DFT results

| crystal | case | method | remark | transition level above valence band of ZnO (+1/0) [eV] | transition level below conduction band of ZnO (+1/0) [eV] | transition level above valence band of amorphous Al2O3 (+1/0) [eV] | transition level below conduction band of amorphous Al2O3 (+1/0) [eV] | transition level above valence band of ZnO (+1/-1) [eV] | transition level below conduction band of ZnO (+1/-1) [eV] |
|---|---|---|---|---|---|---|---|---|---|
| interstitial H near the interface of amorphous Al2O3 on ZnO(11-20) | 2.3 Å deep on the ZnO side of interface 1, q = +1 bonds to 1 O, q = -1 bonds to 2 Zn | hybrid DFT (HSE06) | one site in one model; one charge is only metastable; this method missed its lab check | 5.27 | -2.75 | 5.01 | 0.43 | 3.40 | -0.88 |